Calculated properties

compound, symmetry, case, method, remark, result
beryllium-doped InAlP2 (P-4m2) containing 6.8×10²⁰ cm⁻³ of substitutional Be_In (6.25% of that sublattice), -, "ordered alloy supercell, periodic charge-neutral doping, pristine r2SCAN lattice constants, SOC not included", r2SCAN meta-GGA, the same calculation in HSE06 missed its lab check, rigid-band c-axis hole optical mass of the dopant-free host at the same carrier concentration 0.747 mₑ; optical effective mass perpendicular to the c axis of the undoped host in the rigid-band approximation at the same hole concentration 0.625 mₑ
reaction SiH3CH3* → CH3* + SiH3* on Si-terminated IrSi(011) (axes b < a < c) precovered with 5.1 F per nm², -, surface cell area 1.57 nm², optB88-vdW//rev-vdW-DF2, "the same calculation in rev-vdW-DF2 missed its lab check on clean surfaces' barriers; the barrier may be too high, as the path starts above the reactants' lowest state; the surface itself rearranges; the layer rearranges into a higher form than its reference, and a lower one may exist; the clean surface's value is doubtful", "transition-state energy relative to that on the clean surface, both referenced to the gas phase 1.00 eV"
interstitial H in amorphous In-Hf oxide (In:Hf = 5:1), -, "charge +1, as a hydroxyl whose O is bonded to In at 2.16 Å, In at 2.19 Å, In at 2.62 Å, with the next O 1.87 Å from H", r2SCAN meta-GGA, a learned potential made the glass; this method's wavenumbers just missed their lab check, harmonic vibrational frequency of the O-H stretch 3477 1/cm; length of the O–H bond 0.977 Å; q_Bader(H) 0.58 e
m-ZrO2, -, "Bi-on-Zr substitution (Bi_Zr), total spin moment of 1 μB in the 0 charge state and 0 μB in the -1 charge state", HSE06 hybrid DFT, one charge is never the lowest (negative U), ε(0/−) − Ev 1.85 eV; Ec − ε(0/−) 3.44 eV
clean Si(100)-p(2×2) with buckled dimers, -, "band of the antisymmetric N-C stretch of CH3 bonded to N (mixed with the rock of CH3 bonded to N; the 2nd highest in wavenumber of 3 such; one mode per cell) at the reacting site after the step HfCp(NMe2)3 → Hf(C5H5)(NMe2)2* + NMe2*, cell area 1.2 nm²", rev-vdW-DF2, the product may have lower forms, average length of the bonds undergoing the stretching vibration 1.457 Å
C substituting for Si at the coincidence interface of Si-terminated NiSi2(111) with O-terminated α-quartz SiO2(0001), -, "one solute atom per 0.88 nm², matched at 7:4 surface cells, rotated by 19.1°, SiO2 strained by 2.4% and 2.4%", DFT (PBEsol), "the same calculation in r2SCAN missed its lab check; an idealized interface, with no sites tried inside the SiO2; the partner has distorted; may depend strongly on the coverage; the conductor would break within itself first; the bare oxygen-rich face may have a lower form", "Rice-Wang change in work of separation per solute atom, solute on the NiSi2 fracture surface (negative if embrittling) -0.12 eV"
"a 2-atom Ta cluster on bare CoSi2(111), ending in a Si-Co-Si trilayer", -, lowest flat-lying form, r2SCAN+rVV10, -, shortest Ta-Ta bond length in the cluster 2.55 Å; shortest interatomic distance to Co in the surface 2.25 Å; net Bader charge of the cluster 1.42 e; total Hirshfeld spin moment of the cluster 1.0 μ_B; adhesion energy from a single-point free-cluster reference at the supported geometry (positive if bound) 11.55 eV
the reaction IrCp(CO)* → Ir(CO)* + (Cp)* on Ir(211), -, -, harmonic transition-state theory on rev-vdW-DF2, "this method missed its lab check on barriers; the barrier may be far too high, as the top wasn't joined to the reactant; no saddle, as the path falls straight to the products", "300 °C reverse rate constant per site at unit coverages, log10(k/s⁻¹) 5.8"
crystalline InGaZnO4 (R3m) containing 7.7×10²⁰ cm⁻³ of substitutional Lu on 6.25% of the In positions, -, "layered Ga/Zn ordering, periodically repeated neutral impurities, r2SCAN lattice of the pure host crystal, spin-orbit coupling not included", TASK on r2SCAN geometries, not checked against measurements, "ratio of doped to pristine conduction band velocity where EF would lie with one electron per dopant, corrected for the array's zone folding 1.01; unfolded CB spectral weight at EF assuming 1 e⁻ per dopant 98 %; Lu character of the CB (at EF for 1 e⁻ per dopant) 0.4 %; fraction of the conduction band on the replaced host atom prior to doping, at the filling level for one electron per dopant 1.7 %"
In-Ga-O in the amorphous phase (In:Ga at. ratio 3:1), -, "O atom (bonded to 2 In and 2 Ga at 1.82 to 2.38 Å), quenched, defect-free, sample ID 8", r2SCAN with semicore states, such values missed their lab check; a learned potential made the glass, oxygen-17 quadrupolar coupling C_Q 3.63 MHz
(0001) face of beta-Si3N4 carrying 6.0 NH2 and 6.0 NH groups per square nanometer, -, "etch step (*N)SiF3 + PF3(g) → *N(PF2) + SiF4(g) (PF3 breaking the last Si-N back bond; once the site has reacted with 2 HF), 1.50 nm² surface cell", r2SCAN+rVV10, -, "pre-reaction highest occupied energy level of the slab with respect to vacuum -4.72 eV; vacuum-aligned LUMO level of the starting slab -0.74 eV; top of the slab's occupied states relative to vacuum at the end of the step, with any evolved gas removed -4.62 eV; vacuum-aligned lowest unoccupied level of the product slab, free of gaseous products -0.70 eV"
rhombohedral LaAlO3, -, "Ni-on-Al substitution (Ni_Al), total spin moment of 1 μB in the 0 charge state and 2 μB in the -1 charge state", r2SCAN meta-GGA, "from an extrapolated curve; such barriers missed their lab check, and real ones can be far lower", "height of the crossing point above the initial-state minimum in the configuration coordinate diagram, hole capture at q = -1 0.03 eV"
SiO2 on (1-100) GaN, -, Ga atom (bonded to 2 O at 1.78 to 2.12 Å and 2 N at 1.93 to 1.94 Å; 2.1 Å from the defect's centre; 0.6 Å into the GaN from the interface) at an N vacancy (charge +1; 0.6 Å into the GaN from the interface) in a stack, HSE06 hybrid DFT, one small model of the interface; atoms move off their sites, IAO atomic charge of gallium in the electronic ground state 1.00 e
InGaZnO4, P2/m, "Mg–N complex (Mg_Zn–N_O), cation-ordered structure, O site coordinated by 2 Ga + 2 Zn, average distance 2.03 Å, total magnetic moment 1 μB for q = +2 and 0 μB for q = +1, metastable configuration for q = +2", HSE06 + one-dimensional multiphonon theory, "one charge is never the lowest (negative U); the pair isn't bound at some charges; such values missed their lab check badly, and real capture can be far faster", "direct non-radiative multiphonon capture cross-section for holes at 300 K, defect initially in charge state +1 1.8e-18 cm²; direct non-radiative multiphonon capture cross-section for holes at 150 K, defect initially in charge state +1 1.6e-19 cm²; direct non-radiative multiphonon capture cross-section for holes at 450 K, defect initially in charge state +1 5.3e-18 cm²; hole trapping coefficient at 300 K via direct multiphonon emission, trap charge state +1 prior to capture 1.5e-11 cm³/s; activation energy of the hole capture cross section near 300 K for charge state +1 0.08 eV"
a shorted capacitor of wurtzite Al0.67Sc0.33N (0001) between W(110) electrodes, -, "10 cation planes thick, ordered alloy with zigzag chains of the rarer cation, bcc W strained to fit the film, abrupt single-domain model, planes counted from the interface that the polarization points away from", r2SCAN+rVV10, not checked against measurements, PDOS of cation plane 1 at the Fermi level 0.048 per eV per cation; PDOS of cation plane 2 at the Fermi level 0.0048 per eV per cation; PDOS of cation plane 3 at the Fermi level 0.00067 per eV per cation; PDOS of cation plane 4 at the Fermi level 8.6e-05 per eV per cation; PDOS of cation plane 5 at the Fermi level 1.7e-05 per eV per cation; PDOS of cation plane 6 at the Fermi level 2.6e-05 per eV per cation
"EtSH adsorbed on GaN(0001), with three Cl for every four top Ga atoms", -, "coverage 0.95 per nm², intact", rev-vdW-DF2//r2SCAN+rVV10, not checked against measurements; the slab has an unscreened polarization field, binding energy to the surface (negative if bound) -0.26 eV